According to Boltzmann equation in the hybrid HSE06, VS (P63/mmc) (remark: without scattering by spins) has a lattice thermal conductivity anisotropy ratio κ_max/κ_min at 300 K (BTE, HSE06) of 1.13, a lowest principal lattice thermal conductivity (LTC) at 300 K from an HSE06 phonon BTE calculation of 24.02 W/(m K) and an average κ_L at 300 K (HSE06, BTE) of 25.07 W/(m K).
At the Boltzmann equation in the hybrid HSE06 level, Co4Cr2O9 (No. 150) (remark: without scattering by spins) shows a lattice thermal conductivity anisotropy ratio κ_max/κ_min at 300 K (BTE, HSE06) of 1.07, a phonon thermal conductivity κ_ph at 300 K in the direction of poorest heat conduction, calculated with HSE06 of 59.0 W/(m K) and an average κ_L at 300 K (HSE06, BTE) of 60.40 W/(m K).
At the Boltzmann equation in the hybrid HSE06 level, Sr4BiO7 (No. 4) (remark: without scattering by spins) shows a lattice thermal conductivity anisotropy ratio κ_max/κ_min at 300 K (BTE, HSE06) of 1.21, a lowest principal lattice thermal conductivity (LTC) at 300 K from an HSE06 phonon BTE calculation of 1.50 W/(m K) and an orientation-averaged phonon thermal conductivity at 300 K calculated with the HSE06 hybrid functional of 1.7 W/(m K).
According to Boltzmann equation in the hybrid HSE06, CaRuO4 (Pbcn) (remark: without scattering by spins) has a lattice thermal conductivity anisotropy ratio κ_max/κ_min at 300 K (BTE, HSE06) of 1.87, a lowest principal lattice thermal conductivity (LTC) at 300 K from an HSE06 phonon BTE calculation of 1.92 W/(m K) and an orientation-averaged phonon thermal conductivity at 300 K calculated with the HSE06 hybrid functional of 2.71 W/(m K).
At the Boltzmann equation in the hybrid HSE06 level, BeZnGe2As4 (No. 121) (remark: k-mesh untested) shows a lattice thermal conductivity anisotropy ratio κ_max/κ_min at 300 K (BTE, HSE06) of 1.32, a lowest principal lattice thermal conductivity (LTC) at 300 K from an HSE06 phonon BTE calculation of 24.62 W/(m K) and an average κ_L at 300 K (HSE06, BTE) of 29.84 W/(m K).
At the Boltzmann equation in the hybrid HSE06 level, Ca5VO6 (No. 12) (remark: without scattering by spins) shows a lattice thermal conductivity anisotropy ratio κ_max/κ_min at 300 K (BTE, HSE06) of 1.16, a lowest principal lattice thermal conductivity (LTC) at 300 K from an HSE06 phonon BTE calculation of 14.87 W/(m K) and an orientation-averaged phonon thermal conductivity at 300 K calculated with the HSE06 hybrid functional of 15.9 W/(m K).